- C1 Si1 Sn1 [Cm, #8]: PBEsol average of the 4 shortest interatomic distances from the C site 1.946 Å
- C1 Si7 [Cm, #8]: PBEsol average of the 4 shortest interatomic distances from the C site 2.034 Å